Calculations on LiAu₂Cl₃ in C222₁, #20 with r2SCAN with spin-orbit coupling yield a spin splitting at the valence edge in r2SCAN of 2 meV, a Rashba coefficient of the valence edge in r2SCAN of 0.04 eV Å, a spin splitting at the conduction edge in r2SCAN of 0.000 meV, a Rashba coefficient of the conduction edge in r2SCAN of 0.00 eV Å and a valley splitting of the valence edge in r2SCAN of 0.000 meV.
Calculations on SrI₂ in Pbcn, #60 with r2SCAN with spin-orbit coupling yield a spin splitting at the valence edge in r2SCAN of 0.000 meV, a Rashba coefficient of the valence edge in r2SCAN of 0.00 eV Å, a spin splitting at the conduction edge in r2SCAN of 0.000 meV, a Rashba coefficient of the conduction edge in r2SCAN of 0.00 eV Å and a valley splitting of the valence edge in r2SCAN of 0.000 meV.
Calculations on Bi₂MgSe₄ in R3̄m, #166 with r2SCAN with spin-orbit coupling yield a spin splitting at the valence edge in r2SCAN of 0.000 meV, a Rashba coefficient of the valence edge in r2SCAN of 0.00 eV Å, a spin splitting at the conduction edge in r2SCAN of 0.000 meV, a Rashba coefficient of the conduction edge in r2SCAN of 0.00 eV Å and a valley splitting of the valence edge in r2SCAN of 0.000 meV.
Calculations on Rb₃AsTe₃ in P1̄, #2 with r2SCAN with spin-orbit coupling yield a spin splitting at the valence edge in r2SCAN of 0.000 meV, a Rashba coefficient of the valence edge in r2SCAN of 0.00 eV Å, a spin splitting at the conduction edge in r2SCAN of 0.000 meV, a Rashba coefficient of the conduction edge in r2SCAN of 0.00 eV Å and a valley splitting of the valence edge in r2SCAN of 0.000 meV.
With r2SCAN with spin-orbit coupling, we obtain for Tl₂Cu₂TiS₄ in P4₂/mcm, #132 a spin splitting at the valence edge in r2SCAN of 0.000 meV, a Rashba coefficient of the valence edge in r2SCAN of 0.00 eV Å, a spin splitting at the conduction edge in r2SCAN of 0.000 meV, a Rashba coefficient of the conduction edge in r2SCAN of 0.00 eV Å and a valley splitting of the valence edge in r2SCAN of 0.000 meV.
With r2SCAN with spin-orbit coupling, we obtain for Cs2LiYBi2 in P-4m2 a spin splitting at the valence edge in r2SCAN of 355 meV, a spin splitting at the conduction edge in r2SCAN of 2 meV, a Rashba coefficient of the conduction edge in r2SCAN of 0.16 eV Å, a share of the conduction edge's spins on one axis in r2SCAN of 50 % and an overall share of the conduction edge's spins on one axis in r2SCAN of 50 %.
With r2SCAN with spin-orbit coupling, we obtain for CaICl in P3̄m1, #164 a spin splitting at the valence edge in r2SCAN of 0.000 meV, a Rashba coefficient of the valence edge in r2SCAN of 0.00 eV Å, a spin splitting at the conduction edge in r2SCAN of 0.000 meV, a Rashba coefficient of the conduction edge in r2SCAN of 0.00 eV Å and a valley splitting of the valence edge in r2SCAN of 0.000 meV.
Calculations on Cs₂PbSn in Pmmn, #59 with r2SCAN with spin-orbit coupling yield a spin splitting at the valence edge in r2SCAN of 0.000 meV, a Rashba coefficient of the valence edge in r2SCAN of 0.00 eV Å, a spin splitting at the conduction edge in r2SCAN of 0.000 meV, a Rashba coefficient of the conduction edge in r2SCAN of 0.00 eV Å and a valley splitting of the valence edge in r2SCAN of 0.000 meV.
Calculations on Tl₂ThF₆ in P6̄2m, #189 with r2SCAN with spin-orbit coupling yield a spin splitting at the valence edge in r2SCAN of 0.000 meV, a Rashba coefficient of the valence edge in r2SCAN of 0.00 eV Å, a spin splitting at the conduction edge in r2SCAN of 0.000 meV, a Rashba coefficient of the conduction edge in r2SCAN of 0.00 eV Å and a valley splitting of the valence edge in r2SCAN of 0.000 meV.
With r2SCAN with spin-orbit coupling, we obtain for KCaCl₃ in Pnma, #62 a spin splitting at the valence edge in r2SCAN of 0.000 meV, a Rashba coefficient of the valence edge in r2SCAN of 0.00 eV Å, a spin splitting at the conduction edge in r2SCAN of 0.000 meV, a Rashba coefficient of the conduction edge in r2SCAN of 0.00 eV Å and a valley splitting of the valence edge in r2SCAN of 0.000 meV.
Calculations on RbNaPtAs₂ in Cmme, #67 with r2SCAN with spin-orbit coupling yield a spin splitting at the valence edge in r2SCAN of 0.000 meV, a Rashba coefficient of the valence edge in r2SCAN of 0.00 eV Å, a spin splitting at the conduction edge in r2SCAN of 0.000 meV, a Rashba coefficient of the conduction edge in r2SCAN of 0.00 eV Å and a valley splitting of the valence edge in r2SCAN of 0.000 meV.
With r2SCAN with spin-orbit coupling, we obtain for BaBiO2I in Cmcm a spin splitting at the valence edge in r2SCAN of 0.000 meV, a Rashba coefficient of the valence edge in r2SCAN of 0.00 eV Å, a spin splitting at the conduction edge in r2SCAN of 0.000 meV, a Rashba coefficient of the conduction edge in r2SCAN of 0.00 eV Å and a valley splitting of the valence edge in r2SCAN of 0.000 meV.